DFT results

hexagonal Ti6Ga2As (space group P-62m) | optB88-vdW (remark: doubtful: it includes the strain energy of another functional's geometry) | energy of formation: -0.53 eV per atom
monoclinic Pd6ZnIn5 (space group C2/m) | r2SCAN | energy of formation: -0.56 eV per atom